With HSE06, we obtain for BeSi$_4$O$_9$ (C2) a smallest HSE06 direct gap between the first and second conduction bands near the band edge (up to 5 eV) of 1.46 eV.

With HSE06, we obtain for SrSO4 (Cmcm) a smallest HSE06 direct gap between the first and second conduction bands near the band edge (up to 5 eV) of 2.07 eV.